DFT results

formula	space group	method	result
Nb$_3$Ta$_{13}$	Amm2	DFT-r2SCAN	mean Bader charge (Ta) -0.03 e; mean Bader charge (Nb) 0.14 e
C$_2$La$_6$NSe$_3$	C2/m	DFT-r2SCAN	mean Bader charge (La) 1.67 e; mean Bader charge (C) -2.07 e; mean Bader charge (N) -1.85 e; mean Bader charge (Se) -1.35 e
Cl$_6$NS$_2$Sb	Immm	r2SCAN+rVV10	mean Bader charge (Sb) 2.36 e; mean Bader charge (N) -1.54 e; mean Bader charge (S) 1.16 e; mean Bader charge (Cl) -0.52 e
Br$_4$Cs$_2$I$_2$Pu	C2/m	r2SCAN+U	mean Bader charge (Cs) 0.87 e; mean Bader charge (Pu) 2.01 e; mean Bader charge (I) -0.58 e; mean Bader charge (Br) -0.65 e
BaCaMgAl	F-43m	DFT-r2SCAN	mean Bader charge (Ba) 0.91 e; mean Bader charge (Ca) 1.28 e; mean Bader charge (Mg) -0.46 e; mean Bader charge (Al) -1.73 e
Li$_2$La$_3$CmSb$_2$O$_{12}$	P1	DFT-r2SCAN	mean Bader charge (Li) 0.91 e; mean Bader charge (La) 2.17 e; mean Bader charge (Cm) 2.14 e; mean Bader charge (Sb) 3.00 e; mean Bader charge (O) -1.37 e
YbCo4P12	Im-3	DFT-r2SCAN	mean Bader charge (Yb) 1.49 e; mean Bader charge (Co) 0.16 e; mean Bader charge (P) -0.18 e
Pt$_2$Ta$_3$V$_3$	Pmm2	DFT-r2SCAN	mean Bader charge (Ta) 0.73 e; mean Bader charge (V) 0.77 e; mean Bader charge (Pt) -2.24 e
AcN$_4$SrTc	P2$_1$/m	DFT-r2SCAN	mean Bader charge (Sr) 1.59 e; mean Bader charge (Ac) 2.10 e; mean Bader charge (Tc) 1.86 e; mean Bader charge (N) -1.39 e
GeSe$_6$Si$_2$	C2/c	r2SCAN+rVV10	mean Bader charge (Ge) 1.01 e; mean Bader charge (Si) 2.18 e; mean Bader charge (Se) -0.89 e
Ga$_3$Ti$_4$	P6$_3$/m	DFT-r2SCAN	mean Bader charge (Ti) 0.80 e; mean Bader charge (Ga) -1.07 e
Fe$_4$VZr	F$\bar{4}$3m	DFT-r2SCAN	mean Bader charge (Zr) 1.42 e; mean Bader charge (V) 0.76 e; mean Bader charge (Fe) -0.55 e
LaSc3Zn2	P4/mmm	DFT-r2SCAN	mean Bader charge (La) -0.28 e; mean Bader charge (Sc) 1.17 e; mean Bader charge (Zn) -1.61 e
Cu$_2$FeS$_4$Si	I$\bar{4}$2m	DFT-r2SCAN	mean Bader charge (Cu) 0.55 e; mean Bader charge (Fe) 1.06 e; mean Bader charge (Si) 2.60 e; mean Bader charge (S) -1.19 e